Computed values

At the DFT (r2SCAN) level, Ca₄SbTe₂Cl in I4/mmm (remark: doubtful) shows a CBM effective mass of 0.39 m_0.